BaSr2O3 in Immm by MACE-MPA-0 (machine-learned potential) → volume 20.2 Å³/atom
Ti-Co-Ni compound TiCo2Ni in #65 by DFT (PBEsol) → volume 11.2 Å³/atom
PdO2 (palladium oxide) in #164 by rVV10 (remark: doubtful: it relaxed to a cell whose proportions differ from the given one's by over 8%) → volume 11.6 Å³/atom
Ca-Au compound CaAu5 in #216 by PET-OMAD-S (machine-learned potential) → volume 19.1 Å³/atom
Mg2ZnCdSe4 (magnesium zinc cadmium selenide) in #8, (010) biaxial strain, ε = +3% by DFT (r2SCAN) → volume 26.9 Å³/atom
Br2CsI4In2Y in #1, -1% uniaxial deformation along [001] by DFT (PBEsol) → volume 44.2 Å³/atom
Y-Hg-Al-In compound Y6Hg2AlIn3 in #107 by HISS → volume 25.7 Å³/atom
HgIn2Se3Te in #8 by PET-OMAD-S (machine-learned potential) → volume 30.0 Å³/atom
BaIn2PbCl6 (barium indium lead chloride) in #146 by DFT (PBEsol) → volume 34.0 Å³/atom
HfZr3O8 (hafnium zirconium oxide) in #121 by DFT (PBEsol) → volume 11.1 Å³/atom
Ir-Pt compound IrPt3 in #47 by DFT (r2SCAN) → volume 15.1 Å³/atom
Sc2MgSi2 in P4/mbm by DFT-LDA → volume 17.6 Å³/atom